Task: estimate the r2SCAN meta-GGA result for an O atom (bonded to 2 In and 2 Zn at 2.00 to 2.33 Å) in amorphous oxide with a metal composition of In:Ga:Zn = 1:2:1 (quenched sample no. 6, free of defects) (remark: such values missed their lab check; a learned potential made the glass).
Answer: C_Q(¹⁷O) 1.65 MHz and η_Q 0.82

Task: estimate the r2SCAN meta-GGA result for an O atom (bonded to 3 Ga at 1.80 to 2.03 Å) in amorphous oxide with a metal composition of In:Ga:Zn = 1:4:1 (quenched sample no. 6, free of defects) (remark: such values missed their lab check; a learned potential made the glass).
Answer: C_Q(¹⁷O) 4.88 MHz and η_Q 0.46

Q: What does r2SCAN meta-GGA give for an O atom (bonded to 2 In and 2 Zn; 3.89 Å from the defect) at interstitial H (charge -1; as a hydroxyl; nearest metals Zn at 2.4 Å, Zn at 2.6 Å, Zn at 2.7 Å, Zn at 2.9 Å and Zn at 3.0 Å) in amorphous InZnO_x (In/Zn = 1/5) (remark: such values missed their lab check; a learned potential made the glass; it may ionize in a larger cell; metals trap two of the electrons, and in HSE06 such forms are almost never as stable as charge +1)?
A: The C_Q(¹⁷O) is 2.66 MHz and the η_Q is 0.30.

Task: estimate the LAK on r2SCAN geometries result for an O atom (bonded to 1 In and 3 Zn; to 1 In and 2 Zn without the defect; 3.31 Å from the defect) at interstitial H (charge -1; as a hydroxyl; nearest metals Zn at 2.5 Å, Zn at 2.6 Å, Zn at 2.7 Å, Zn at 2.7 Å and Zn at 2.8 Å) in amorphous InZnO_x (In/Zn = 1/3) (remark: such values missed their lab check; a learned potential made the glass; it may ionize in a larger cell; metals trap two of the electrons, and in HSE06 such forms are almost never as stable as charge +1; includes a lasting rearrangement of the glass).
Answer: C_Q(¹⁷O) -2.82 MHz

Task: estimate the HSE06 on r2SCAN geometries result for an O atom (bonded to 2 In and 2 Ga; 2.73 Å from the defect) at an O vacancy holding two H (charge +2; as one H on metal and a hydroxyl; the missing O was bonded to 2 In, 1 Ga and 1 Zn; nearest metals Zn at 1.8 Å, Ga at 1.9 Å, In at 2.8 Å, In at 2.8 Å and In at 3.2 Å) in amorphous oxide with a metal composition of In:Ga:Zn = 3:2:1 (remark: such values missed their lab check; a learned potential made the glass).
Answer: C_Q(¹⁷O) -2.61 MHz

Q: What does r2SCAN meta-GGA give for an O atom (bonded to 2 In and 2 Zn at 2.01 to 2.17 Å) in amorphous InZnO_x (In/Zn = 1/2) (quenched sample no. 6, free of defects) (remark: such values missed their lab check; a learned potential made the glass)?
A: The C_Q(¹⁷O) is -1.22 MHz and the η_Q is 0.49.

Q: What does r2SCAN meta-GGA give for an O atom (bonded to 3 In; 2.54 Å from the defect) at an O vacancy with one H 2.3 Å away (charge -1; as H on metal; the missing O was bonded to 4 In; the metals nearest to the vacant site are Ga at 1.6 Å, In at 2.2 Å, In at 2.3 Å, In at 2.6 Å and In at 3.7 Å) in amorphous InGaO_x (In/Ga = 3/1) (remark: such values missed their lab check; a learned potential made the glass; it may ionize in a larger cell; metals trap two of the electrons, and in HSE06 such forms are almost never as stable as charge +1)?
A: The C_Q(¹⁷O) is 4.87 MHz and the η_Q is 0.27.

Task: estimate the r2SCAN meta-GGA result for an O atom (bonded to 1 Ga and 3 Zn; 2.68 Å from the defect) at an O vacancy holding one H (charge -1; as H on metal; the missing O was bonded to 2 Ga and 2 Zn; nearest metals Ga at 1.8 Å, Zn at 2.1 Å, Zn at 2.1 Å, Ga at 2.4 Å and Ga at 3.3 Å) in amorphous GaZnO_x (Ga/Zn = 2/1) (remark: such values missed their lab check; a learned potential made the glass; metals trap two of the electrons; includes a lasting rearrangement of the glass).
Answer: C_Q(¹⁷O) 3.90 MHz and η_Q 0.57